Computed values

DFT (r2SCAN) predicts that KRb5Cu2Br4 in C2/m has a volume per atom of 41.3 Å3/atom.

LAK predicts that trigonal titanium tantalum niobium nitride TiTaNbN₃ in P3m1 (external pressure of 9 GPa) has a volume per atom of 10.4 Å3/atom.